First-principles data

At the PBEsol+D3 level, Li3BiS4 (I-42m) (remark: doubtful) shows a mean electron effective mass of 0.71 m_e.
At the r²SCAN level, KCsLi2S2 (P4mm) shows a mean electron effective mass of 0.40 m_e.
According to r²SCAN+D3(BJ), InGa3Te2S2 (P3m1) has a mean electron effective mass of 0.18 m_e.
According to MS0, FrInTe2 (P6_3/mmc) has a mean electron effective mass of 0.32 m_e.
According to SOGGA, CdZn3S3Se (R3m) has a mean electron effective mass of 0.14 m_e.
At the r²SCAN+D3(BJ) level, BaTiN2 (I-42d) shows a mean electron effective mass of 1.56 m_e.
At the TASK level, ZnHfO3 (R3c) shows a mean electron effective mass of 0.46 m_e.
According to r²SCAN, Cu3Y2AlO6 (C2/m) (remark: doubtful) has a mean electron effective mass of 0.96 m_e.